First-principles data

RPBE run on SiC₂N₄ (space group Pn3̄m), B-for-C substitution, 1 in 8 finished: substitutional energy = 0.11 eV
PBEsol run on Ni3Sn (space group P63/mmc), Pb substituting for Sn, 1 in 6 finished: substitutional energy = 1.34 eV
PBE run on Pb₃SnTe₄ (space group P4/mmm), Sb-for-Pb substitution (site 2 of 2), 1 in 12 (remark: doubtful: it includes the strain energy of another functional's geometry) finished: substitutional energy = 1.25 eV
PBEsol run on SnSi₃ (space group P3m1), Bi-for-Sn substitution, 1 in 9 finished: substitutional energy = 0.95 eV
PET-OMat-S (machine-learned potential) run on Zn2SeTe (space group R3m), Cl substituting for Se, 1 in 7 finished: substitutional energy = 0.32 eV
r2SCAN+rVV10 run on InGaAsSb (space group R3m), Ge substituting for Ga, 1 in 7 (remark: doubtful: it includes the strain energy of another functional's geometry) finished: substitutional energy = 1.17 eV
PBE run on TiO2 (space group P3121), Nb substituting for Ti, 1 in 9 (remark: doubtful: it includes the strain energy of another functional's geometry) finished: substitutional energy = 2.13 eV
PBE run on In₂GaPAs₂ (space group Imm2), Cd-for-In substitution (next to 4 As), 1 in 10 finished: substitutional energy = 0.79 eV
optB88-vdW run on ZrSnSe₄ (space group P2/m), Ga-for-Sn substitution, under -3% of biaxial strain in the (100) plane ({0001} on the underlying hexagonal axes), 1 in 4 (remark: doubtful: it includes the strain energy of another functional's geometry) finished: substitutional energy = -0.14 eV
r2SCAN+rVV10 run on chalcopyrite CuInSe2 (space group I-42d), Cd substituting for In, 1 in 8 finished: substitutional energy = 0.30 eV
r2SCAN run on ZrSi₂ (space group Cmcm), Ga-for-Si substitution (next to 4 Si and 4 Zr), under +1.2% of biaxial strain in the (001) plane, 1 in 20 (remark: doubtful: it includes the strain energy of another functional's geometry) finished: substitutional energy = -0.14 eV
r2SCAN+SOC run on HfNbAlC (space group P3̄m1), N-for-C substitution (next to 6 Hf), 1 in 8 (remark: doubtful: it includes the strain energy of another functional's geometry) finished: substitutional energy = -1.86 eV
MACE-MPA-0 (machine-learned potential) run on L12 Ag₃In, Zn-for-In substitution, 1 in 8 finished: substitutional energy = 0.10 eV
LDA run on Ga₅BP₆ (space group P3m1), Si-for-P substitution (site 3 of 6), 1 in 18 (remark: doubtful: it includes the strain energy of another functional's geometry) finished: substitutional energy = 1.60 eV
LDA run on Si₄GeC₃ (space group P4̄3m), As-for-Ge substitution, 1 in 4 (remark: doubtful: it includes the strain energy of another functional's geometry) finished: substitutional energy = -1.46 eV
PW91 run on LaZnPO (space group P4/nmm), Al-for-Zn substitution, under -2.4% of biaxial strain in the (001) plane (on the ordered crystal's own axes), 1 in 8 (remark: doubtful: it includes the strain energy of another functional's geometry) finished: substitutional energy = 0.37 eV
PET-MAD-S 1.6 (machine-learned potential) run on Ta₃NbC₄ (space group Pm3̄m), vanadium-for-Nb substitution, 1 in 4 finished: substitutional energy = 0.25 eV
r2SCAN+D3(BJ)-ATM run on Bi₂SO₅ (space group Aem2), Sn-for-Bi substitution (8-fold site), 1 in 8 (remark: doubtful: it includes the strain energy of another functional's geometry) finished: substitutional energy = 0.64 eV
SevenNet-0 (machine-learned potential) run on rutile GeO2 (space group P42/mnm), P substituting for O, 1 in 16 finished: substitutional energy = 6.13 eV
LDA run on InAl3O6 (space group R3), Ge substituting for Al (site 1 of 3), 1 in 12 finished: substitutional energy = 5.94 eV
PET-MAD-S 1.6 (machine-learned potential) run on famatinite Cu₃SbS₄ (space group I4̄2m), W-for-Sb substitution, 1 in 4 finished: substitutional energy = -0.85 eV
PBE run on NiAg (space group R3̄m), Zn-for-Ag substitution, 1 in 16 finished: substitutional energy = -0.91 eV
PET-OMat-S (machine-learned potential) run on In₃Al₃P₂Sb₄ (space group P3m1), As-for-P substitution (next to 4 In), 1 in 6 finished: substitutional energy = -0.09 eV
MACE-MPA-0 (machine-learned potential) run on W₄S₅Se₃ (space group P3m1), vanadium-for-W substitution (site 4 of 4), 1 in 12 (remark: doubtful: it includes the strain energy of another functional's geometry) finished: substitutional energy = -0.10 eV